Computed values

At the r2SCAN meta-GGA level, orthorhombic SrCu3Si in Imma shows a plasma frequency of 3.81 eV, a rms Fermi velocity of 5.63 ×10⁵ m/s, a resistivity times mean free path of 20.3 ×10⁻¹⁶ Ω m², a lowest plasma frequency of 3.47 eV, a highest plasma frequency of 4.35 eV and a resistivity times mean free path along best axis of 16.4 ×10⁻¹⁶ Ω m².